Calculated properties

r2SCAN+rVV10 predicts that GdPdBi in F-43m has a square root of the per-axis mean-square displacement (MSD) of Gd at 298 K of 0.079 Å, a square root of the per-axis mean-square displacement (MSD) of Pd at 298 K of 0.091 Å and a square root of the per-axis mean-square displacement (MSD) of Bi at 298 K of 0.078 Å.
r2SCAN meta-GGA predicts that Pt2CaSr7O12 in R32, No. 155 (at 600 K) has a cubic anharmonic force as a percentage of the harmonic force at classical thermal displacements of 22, a percentage share of four-phonon interactions in the scattering of heat-conducting phonons of 8 and an off-diagonal contribution to lattice thermal conductivity in percent of 23.